Calculated properties

According to r2SCAN, BiZnO3 (P-1, triclinic) has an energy offset between the first and second valence bands of 0.08 eV.

At the r2SCAN level, antiferroelectric orthorhombic NaNbO3 (Pbcm, orthorhombic) shows an energy offset between the first and second valence bands of 0.00 eV.

According to r2SCAN, K3NaPt2O6 (C2/m) has an energy offset between the first and second valence bands of 0.26 eV.

At the r2SCAN level, Er5O4(SeO3)2Cl3 (C2/m, monoclinic) shows an energy offset between the first and second valence bands of 0.00 eV.

According to r2SCAN, BeAs2 (C2/c, monoclinic) has an energy offset between the first and second valence bands of 0.00 eV.

At the r2SCAN+rVV10 level, Tl2SrSnCl6 (R3, rhombohedral) shows an energy offset between the first and second valence bands of 0.66 eV.

At the r2SCAN+rVV10 level, Rb3Ho3ThTe8 (R-3m, rhombohedral) shows an energy offset between the first and second valence bands of 0.00 eV.

According to r2SCAN+rVV10, C13H14FeO5 (P-1) has an energy offset between the first and second valence bands of 0.00 eV.

At the r2SCAN+rVV10 level, C24H24N2O8 (P-1, triclinic) shows an energy offset between the first and second valence bands of 0.19 eV.

At the r2SCAN level, Na3PdGa3O8 (R-3m, rhombohedral) shows an energy offset between the first and second valence bands of 0.00 eV.

According to r2SCAN+rVV10, C9H16O (P31) has an energy offset between the first and second valence bands of 0.00 eV.

At the r2SCAN+rVV10 level, C10H19Cl2N5O2 (P21) shows an energy offset between the first and second valence bands of 0.00 eV.

At the r2SCAN level, K4CaUSi4O14 (P-4n2, tetragonal) shows an energy offset between the first and second valence bands of 0.00 eV.

At the r2SCAN+rVV10 level, Tl3TbAc2Te6 (C2/m, monoclinic) shows an energy offset between the first and second valence bands of 0.83 eV.

At the r2SCAN level, UO3 (I41/amd) shows an energy offset between the first and second valence bands of 0.00 eV.

At the r2SCAN level, BaZrSi2O7 (P2_1/c, monoclinic) shows an energy offset between the first and second valence bands of 0.00 eV.